optB88-vdW//rev-vdW-DF2 predicts that Mo(321) with adsorbed BH (remark: the same calculation in rev-vdW-DF2 missed its lab check) has an E_f (vs. BH3(g), H2(g)) of -1.91 eV.
HSE06 hybrid DFT predicts that Si on Ga's site near the interface of Si3N4 on the polar faces of GaN (5.9 Å into the GaN from interface 1, the Ga face, (0001), of GaN against Si3N4, at a site bonded to 4 N, Fermi level at the VBM of GaN, against Si and α-Ga) (remark: one site in one model; a hybrid's energy for a metal is a doubtful reference; not checked against measurements) has an E_f (q = +1) of -3.35 eV.